Task: estimate the ωB97M-V//r2SCAN+rVV10 result for adsorbed BF₃ on TMS-capped α-cristobalite SiO₂(101), 2.4 O-TMS/nm² and 2.4 OH/nm² (associative (non-dissociative) adsorption at 0.61 nm⁻²) (remark: not checked against measurements; distant slab atoms move, so it may depend on the cell's size; one of several forms of this termination).
Answer: adsorption energy (negative if bound) -0.60 eV

Q: What does optB88-vdW//rev-vdW-DF2 give for ZnI* → Zn* + I* on Mo(110) (remark: the same calculation in rev-vdW-DF2 missed its lab check; a bond is so stretched that an adsorbate may be little more than its pieces; the path may rise further; the barrier may be far too high, as the path may not begin at the reactant's lowest pose; the path may not begin at the reactant's pose; only an estimate, as no saddle converged)?
A: The transition-state energy relative to the adsorbed reactant is 0.89 eV.

Task: estimate the DFT-HSE06 result for P at the O position in alpha-aluminium oxide (R3̄c, No. 167) (net spin moment: 0 μB for charge +7, 1 μB for charge +6) (remark: it has rearranged away from the named sites; one charge is never the lowest (negative U); the same atoms are lower as another defect; an unsure charge correction).
Answer: ΔQ in the one-dimensional configuration coordinate diagram (+7/+6) 2.32 amu^½ Å and largest shift in atomic position between the relaxed +7 and +6 charge states 0.26 angstrom

Task: estimate the scalar-relativistic MP2 result for the helium–indium neutral-atom pair in isolation (energies in the center-of-mass system, collision at zero impact parameter, lowest state found) (remark: not checked against measurements).
Answer: apsis of the collision at 1 eV 1.874 angstrom, apsis of the collision at 3 eV 1.531 angstrom, apsis of the collision at 10 eV 1.201 angstrom, apsis of the collision at 30 eV 0.935 angstrom, apsis of the collision at 100 eV 0.660 angstrom and apsis of the collision at 300 eV 0.452 angstrom

Task: estimate the DFT-PBEsol result for layered h-AlN (constrained flat) with 16.7% In on the cation sublattice and the dopants successively filling adjacent c-planes (Al₄₀In₈N₄₈ supercell, zero stress) (remark: not checked against measurements).
Answer: relative energy with respect to the wurtzite phase 288.7 meV per formula unit

Q: What does r2SCAN with semicore states give for an O atom (bonded to 1 In and 2 Ga at 1.86 to 2.10 Å) in amorphous indium-gallium oxide (1:5 In:Ga) (pristine structure from quench run 1) (remark: such values missed their lab check; a learned potential made the glass)?
A: The ¹⁷O C_Q is 6.65 MHz.

Q: What does r2SCAN molecular dynamics give for one impact of a neutral 4 eV Xe atom on clean Pt(111) surface (incident axis tilted 45° from the surface normal, two top-layer Pt atoms 1.09 and 1.00 Å off axis, slab T = 0 K, depth from the top host atom (+ below, − above)) (remark: one trajectory, not a mean)?
A: The rise in potential energy 400.6 fs into the simulation is 0.68 eV and the rise in potential energy 442.6 fs into the simulation is 0.74 eV.

Q: What does PBEsol with a finer k-mesh on r2SCAN+rVV10 geometries give for a BaTiO₃(001) thin-film capacitor (polar tetragonal P4mm phase) with Ni-terminated NiAl(001) electrodes at zero bias (short circuit) (16 cation planes thick, ending in TiO2 below and BaO above, CsCl-type NiAl strained to fit the film, abrupt single-domain model, polarized toward the top interface, reached by spontaneous reversal from the opposite polarity) (remark: the same calculation in HSE06 missed its lab check; a band edge is near the Fermi level in r2SCAN+rVV10, so carriers may spill into the film)?
A: The Φ_n (P pointing away from the interface) is 0.17 eV, the electron Schottky barrier height with polarization pointing toward the interface is 0.14 eV, the hole barrier height for polarization directed away from the interface is 1.65 eV and the depth of the valence-band maximum below the electrode Fermi level (P toward the interface) is 1.68 eV.

Q: What does transition-state theory on r2SCAN+rVV10 give for the reaction Ru(tmm)(CO)3 → Ru(tmm)(CO)2* + CO* (Ru(tmm)(CO)3 = tricarbonyl(trimethylenemethane)ruthenium) at a full inhibitor layer of trimethoxy(propyl)silane (bound by Si(nPr)(OMe)3 → SiC6H15O3* + ½ H2; 1.9 per nm²) on clean Ru(0001) surface (supercell area 1.57 nm², p_gas = 10 Pa) (remark: not checked against measurements; from a constrained structure, not a true saddle; the inhibitors move aside, over an unknown barrier; the top may be a constrained point on the way into the layer; with estimated vibrations)?
A: The log10 A (s⁻¹), reaction from the adsorbed state, 250 °C is 12.1 and the log10 of the first-order rate constant for reaction of the adsorbed species, in s⁻¹, at 250 °C is 1.1.

Q: What does DFT-PBEsol give for perovskite (BaTiO₃)_8 containing 4 substitutional Hf at Ti positions (one quasi-random cell, stress-free, space group Cc, pseudocubic axes a ≤ b ≤ c, single domain at 0 K and fixed strain) (remark: the same calculation in r2SCAN+rVV10 missed its lab check; the cell is polar, so this may be a frozen ferroelectric's response)?
A: The large-signal ε_r (E ∥ c, ±1 MV/cm) is 60.5, the induced polarization P_ind at E = 1 MV/cm (along c, stiffer polarity) is 4.88 μC/cm2, the stored energy density at 1 MV/cm along c (stiffer field polarity) is 2.32 J/cm³, the induced polarization at 1 MV/cm in the softer direction along the c axis is 5.66 μC/cm2 and the U_stored (E = 1 MV/cm, E ∥ c, softer polarity) is 2.81 J/cm³.

Q: What does RPBE give for the C–vacancy complex in cubic Fe (elemental iron) (Im3̄m, No. 229) (ferromagnetic phase, vacancy content at equilibrium, exposed to 1 bar of CH₄ and 1 bar of H₂, barring compound precipitation) (remark: not checked against measurements)?
A: The log10 of the carbon solubility (atoms per host atom) at 100 °C is -35.7, the log10 of the carbon solubility (atoms per host atom) at 400 °C is -17.0 and the log10 of the carbon solubility (atoms per host atom) at 800 °C is -8.1.

Q: What does PBE0-D3(BJ)//ωB97X-D3(BJ) give for the gas-phase dissociative electron attachment e⁻ + GaMe(OAc) → Ga(OAc) + CH3⁻ (remark: not checked against measurements)?
A: The thermochemical threshold at 0 K is 1.17 eV.

Task: estimate the HSE06 ΔSCF on r2SCAN+rVV10 geometries result for a surface O atom (bonded to Hf, and to Hf of the adsorbate; accepting an H bond from O; level with the adsorbate-free surface's top heavy atom) beside the adsorbed product of the step O-H* + HfCp2Me2 → O-Hf(C5H5)2Me* + CH4 on monoclinic HfO₂(1̄11) hydroxylated to 2.3 bridged and 2.3 terminal OH groups/nm² (surface concentration Γ = 0.76 nm⁻²) (remark: its lab check passed, but had no case like this; the product may have lower forms).
Answer: BE(O 1s) relative to E_vac of the surface prior to adsorption (single-line experimental calibration) 534.53 eV and O 1s binding energy shift relative to the substrate peak -0.67 eV

Q: What does HSE06 + a hydrogenic model with r2SCAN's band mass give for Sb on Ge's site in rutile GeO2 (P42/mnm) (remark: the host's gap may be too narrow; this method missed its lab check)?
A: The donor level (+1/0) above E_v is 3.78 eV and the donor level (+1/0) below E_c is 0.02 eV.

Task: estimate the rev-vdW-DF2 result for the elementary step MoOCl₄* → MoCl₄* + O* on Si-terminated MoSi₂(112) (tetragonal phase) at an initial O* coverage of 12.1 nm⁻² (in-plane cell area 1.24 nm²) (remark: this method missed its lab check on clean surfaces' barriers; the surface itself rearranges; an adsorbed state may be short-lived; it may split as it lands; the layer has a lower arrangement that the search missed; the barrier may be too high, as the path starts above the reactants' lowest state; may include a further rebuilding of the surface).
Answer: transition-state energy relative to the adsorbed reactant 2.57 eV

Task: estimate the LAK on r2SCAN geometries result for an In atom (bonded to 5 O; 3.34 Å from the defect) at an O vacancy holding one H (charge -1; as H on metal; the missing O was bonded to 1 Ga and 2 Zn; nearest metals Zn at 1.6 Å, Zn at 1.9 Å, Ga at 2.0 Å, Zn at 2.9 Å and Ga at 3.3 Å) in amorphous mixed oxide of indium, gallium and zinc in the atomic proportions 1:1:2 (remark: such values missed their lab check, which had only other elements; a learned potential made the glass; it may ionize in a larger cell; metals trap two of the electrons, and in HSE06 such forms are almost never as stable as charge +1).
Answer: ¹¹⁵In quadrupolar coupling constant C_Q -299 MHz

Q: What does LAK on r2SCAN geometries give for an O atom (bonded to 2 In and 1 Ga; 2.34 Å from the defect) at interstitial H (charge +1; as a hydroxyl; nearest metals Ga at 2.4 Å, In at 2.7 Å, Ga at 2.8 Å, Ga at 3.0 Å and In at 3.2 Å) in amorphous In-Ga oxide (In:Ga = 2:1) (remark: such values missed their lab check; a learned potential made the glass)?
A: The ¹⁷O C_Q is 4.78 MHz.

Task: estimate the r2SCAN+rVV10 result for the band of the antisymmetric Si-H stretch of SiH2 bonded to C and Si (one mode per cell) at the reacting site after the step SiH3CH3(g) → SiH2CH3* + H* (at an adatom and the nearest rest atom (bare Si and bare Si)) on clean Si(111)-2×2 with adatoms (1.5 nm² cell) (remark: the product may have lower forms).
Answer: mean length of the bonds involved in the stretch 1.490 angstrom and interatomic force constant along the bond axis, from the Cartesian Hessian 16.0 eV/Å²

Q: What does DFT (LDA) give for charge-compensated Ga-doped tetragonal Hf₀.₅Zr₀.₅O₂ (P42/nmc) with Ga on 12.5% of cation sites and vacancies on 3.12% of O sites (coherent with the (001) plane of the polar phase at 0% biaxial strain, in its own most stable orientation, one SQS supercell (Hf₁₄Zr₁₄Ga₄O₆₂)) (remark: not checked against measurements; the tetragonal cell is distorted, and is tetragonal only on average)?
A: The calculated bandgap (counting any defect levels) is 3.69 eV.

Q: What does rev-vdW-DF2 give for the reaction SiFI2* → SiI2* + F* on Si-terminated C54-TiSi2(111)?
A: The F-Si bond length in the transition state (breaking bond) is 2.13 angstrom, the ν‡ (magnitude of the imaginary frequency, fixed slab) is 161 cm-1, the net adsorbate charge at the transition state from Bader analysis is -0.85 e and the ZPE(TS) − ZPE(reactant state) is -0.03 eV.

Task: estimate the r2SCAN+rVV10 result for polar orthorhombic (Pca21) HfO2 with La on 6.25% of the cation sites, Gd on 6.25% of the cation sites and compensating vacancies on 3.12% of the O sites (stress-free, one quasi-random Hf28La2Gd2O62 cell, lowest unconstrained path found for polarization reversal in 32 formula units) (remark: 4f levels left out).
Answer: volume per cation at the transition state 34.15 Å^3 and calculated bandgap (at the transition state) 4.37 eV

Q: What does DFT-HSE06 give for Mo-Se vacancy pair on neighboring sites in free-standing single-layer 2H-MoSe₂ (remark: a charge is only barely stable)?
A: The maximum stable defect charge q_max is 1 e and the q_min (stable charge states) is -2 e.

Task: estimate the DFT-r2SCAN result for an O atom (bonded to 2 In and 1 Ga; 3.94 Å from the defect) at interstitial H (charge -1; as a hydroxyl; nearest metals Zn at 2.3 Å, In at 2.6 Å, In at 2.7 Å, In at 2.8 Å and Ga at 2.9 Å) in low-density a-InGaZnO₄ (ρ = 4.75 g/cm³) (remark: such values missed their lab check; a learned potential made the glass; metals trap two of the electrons, and in HSE06 such forms are almost never as stable as charge +1; includes a lasting rearrangement of the glass).
Answer: ¹⁷O C_Q 4.22 MHz and quadrupole asymmetry parameter η 0.56

Q: What does B2GP-PLYP-D3(BJ)//ωB97X-D3(BJ) give for the gas-phase dissociative ionization e⁻ + TaF4(SMe) → TaF3(SMe) + F⁺ + 2 e⁻ (remark: not checked against measurements)?
A: The thermochemical threshold at 0 K is 23.36 eV.